Simulation summary

triclinic PtPd₈Te₆ (space group P1), far pair | OFR2 | near-Fermi-level density of states (DOS, window half-width ≈ 0.4 eV) 0.562 states/eV per atom
Ba3CaIr2O9 (space group P-3m1) | r2SCAN+D3(BJ) | near-Fermi-level density of states (DOS, window half-width ≈ 0.4 eV) 0.260 states/eV per atom | spin polarization near EF -53.67 % | largest local spin magnetic moment μ_spin 0.942 μ_B
monoclinic YCa₂SrSe₄ (space group P2/m) | vdW-DF-cx | near-Fermi-level density of states (DOS, window half-width ≈ 0.4 eV) 0.278 states/eV per atom
SrPtAl6 (space group P4/mmm), neutral Sr vacancy, 32-atom cell | hybrid DFT (HSE06) | near-Fermi-level density of states (DOS, window half-width ≈ 0.4 eV) 0.273 states/eV per atom
tetragonal InAg₂Au (space group I4̄m2), tin dopant on an indium site, 1 in 8 | DFT (PBEsol) | near-Fermi-level density of states (DOS, window half-width ≈ 0.4 eV) 0.278 states/eV per atom
triclinic Bi₂La₆AsTe₃ (space group P1̄) | HISS | near-Fermi-level density of states (DOS, window half-width ≈ 0.4 eV) 0.333 states/eV per atom
tetragonal Ag₂Au₂ZrScMg₂ (space group P4̄m2), hafnium dopant on a zirconium site, 1 in 4 | DFT (PBEsol) | near-Fermi-level density of states (DOS, window half-width ≈ 0.4 eV) 0.540 states/eV per atom
D019 MoCo3 (space group P63/mmc) | MS-B86bl | near-Fermi-level density of states (DOS, window half-width ≈ 0.4 eV) 0.699 states/eV per atom | spin polarization near EF 11.16 % | largest local spin magnetic moment μ_spin 0.684 μ_B